A neutral nitrogen monovacancy (site 1 of 2) in β-trisilicon tetranitride (28-atom supercell) was studied in PBE, where its total spin magnetic moment of the cell equals 1 μB and its maximum site-projected spin moment equals 0.051 μB. Within HSE06@PBE, the (110) surface of stishovite (SiO2) (P42/mnm) (8.9 Å film) is found to have an IP of 9.09 eV. In the lab, SiO2 (amorphous) shows an ionisation energy of 9.4 eV. zincblende gadolinium(II) oxide(110) surface (d_slab = 7.6 Å) was studied in MACE-MPA-0 (machine-learned potential) (remark: not the ground state), where its surface energy per unit area equals 0.57 J/m^2. Within TPSS, the (100) surface of HfTiO4 (Pmn21) (3.9 Å film) is found to have an E_vac − E_CBM of 3.16 eV. Within r2SCAN+rVV10, PbSb2O6 (P-31m) is found to have a formation enthalpy of -1.67 eV per atom. Within PBE+D3(BJ), barium monosilicide(001) surface (Cmcm) (d_slab = 4.1 Å) is found to have a work function of 2.19 eV. A substitutional nitrogen impurity at the oxygen site in caesium peroxide (Immm) (1 of 16 replaced) was studied in RPBE+D3 (remark: doubtful: it includes the strain energy of another functional's geometry), where its substitution energy equals 2.80 eV. thallium indium sulfide-II(11-20) surface (R-3m) (d_slab = 3.8 Å) was studied in LDA, where its E_vac − E_CBM equals 4.44 eV.